DFT results

PoI4 (space group P-1) by rVV10 → computed widest gap near the Fermi level 1.232 eV, computed gap between filled and empty levels 1.232 eV
Ta4Pt5Ge5 (space group P1), Si substituting for Ge (9-fold site), 1 in 10 by optB86b-vdW → computed widest gap near the Fermi level 1.028 eV, computed gap between filled and empty levels 1.028 eV
In5Al3P8 (space group Cm), As substituting for P (site 1 of 8), 1 in 16 by DD-r2SCANH → computed widest gap near the Fermi level 2.100 eV, computed gap between filled and empty levels 2.100 eV
ordered Mg0.25Hg0.75Se0.5Te0.5 (space group Cmm2) by GW (G0W0@r2SCAN) → computed widest gap near the Fermi level 0.414 eV, computed gap between filled and empty levels 0.414 eV
CuSc4YS8 (space group R3m) by HSE12 → computed widest gap near the Fermi level 2.498 eV, computed gap between filled and empty levels 2.498 eV
NiCuSrF6 (space group C2), Va_F[0] (site 3 of 3), calculated in a cell of 27 atoms by LC-ωPBE (remark: doubtful) → computed widest gap near the Fermi level 5.047 eV
MgCdZn8Te10 (space group P1) by HSE → computed widest gap near the Fermi level 2.101 eV, computed gap between filled and empty levels 2.101 eV
BaB2SnO6 (space group R-3) by TASK → computed widest gap near the Fermi level 5.622 eV, computed gap between filled and empty levels 5.622 eV
indium(III) phosphate (InPO4) (space group I41/amd), Va_O[0], calculated in a cell of 36 atoms by HSE → computed widest gap near the Fermi level 3.618 eV, computed gap between filled and empty levels 3.618 eV; vs measured: undoped InPO4 (orthorhombic, Cmcm): band gap = 4.5 eV
Cd4ZnS4Te (space group Imm2), neutral S vacancy (site 3 of 4), 30-atom cell by HSE → computed widest gap near the Fermi level 1.626 eV, computed gap between filled and empty levels 1.626 eV
GeSe2 (space group I-42d), Ag substituting for Ge, 1 in 10 by r2SCAN+rVV10 → computed widest gap near the Fermi level 1.198 eV, computed gap between filled and empty levels 0.000 eV; vs measured: undoped GeSe2 (amorphous): optical gap = 2.2 eV (optical absorption)
Al6GaP4As3 (space group Imm2), As_Al[0] (next to 1 As and 3 P), calculated in a cell of 28 atoms by GW (G0W0@r2SCAN) → computed widest gap near the Fermi level 0.555 eV, computed gap between filled and empty levels 0.555 eV
Zn2Cd4STe5 (space group Cm), P_Te (site 1 of 5), 1 of 15 replaced by HSE → computed widest gap near the Fermi level 1.412 eV, computed gap between filled and empty levels 0.000 eV
calcium metavanadate (CaV2O6) (space group C2/m), S_O (site 1 of 3), 1 of 36 replaced by DD-r2SCANH → computed widest gap near the Fermi level 4.325 eV, computed gap between filled and empty levels 4.325 eV
CoSrAsO6 (space group P312), Co_i[0], calculated in a cell of 27 atoms by r²SCAN (remark: doubtful) → computed widest gap near the Fermi level 0.860 eV
AlRbSbH (space group R3m), Va_Rb[0], calculated in a cell of 32 atoms by r2SCAN+D3(BJ)-ATM → computed widest gap near the Fermi level 2.144 eV, computed gap between filled and empty levels 0.000 eV
SnPbSSe (space group P2/m), Va_Se[0], calculated in a cell of 32 atoms by HISS+SOC → computed widest gap near the Fermi level 0.263 eV, computed gap between filled and empty levels 0.263 eV
Sn2ZrSe6, free-standing 2D crystal by HSEsol → computed widest gap near the Fermi level 1.028 eV, computed gap between filled and empty levels 1.028 eV
Ca2NI (space group P63/mmc), Va_Ca[0], calculated in a cell of 32 atoms by HSE → computed widest gap near the Fermi level 1.854 eV, computed gap between filled and empty levels 0.157 eV, net spin moment of the cell 2 μB, largest spin moment on one atom 0.439 μB
PdSe6Cl2 (space group P21/c) by DD-r2SCANH → computed widest gap near the Fermi level 2.053 eV, computed gap between filled and empty levels 2.053 eV
HgCuAgGeSe4 (space group I-4), Cd_Hg, 1 of 4 replaced by HSE → computed widest gap near the Fermi level 0.490 eV, computed gap between filled and empty levels 0.490 eV
Al5GaAs5Sb (space group Pm), Va_As[0] (site 4 of 5), calculated in a cell of 48 atoms by HSE → computed widest gap near the Fermi level 0.453 eV, computed gap between filled and empty levels 0.453 eV, net spin moment of the cell 1 μB, largest spin moment on one atom 0.082 μB
BiScCa2O6 (space group P21/c), Sn_Bi, 1 of 4 replaced by GGA-PBEsol → computed widest gap near the Fermi level 2.149 eV, computed gap between filled and empty levels 0.000 eV
ZnCdMgO3 (space group P-4m2), Va_O[0] (next to 2 Cd and 2 Zn), calculated in a cell of 48 atoms by DD-PBE0 → computed widest gap near the Fermi level 2.312 eV, computed gap between filled and empty levels 2.312 eV